First-principles data

r²SCAN gives hydrogen interstitial in low-density a-InGaZnO₄ with a density of 4.75 g cm⁻³ (OH species in charge state -1, O–Zn bond length 2.02 Å, O–In bond length 2.09 Å, nonbonded H···O 1.92 Å to the next O) (remark: a learned potential made the glass; this method's wavenumbers just missed their lab check) a harmonic O-H stretch wavenumber of 3410 cm-1, a O-H bond length of 0.982 Å and a Bader charge of H of 0.60 e.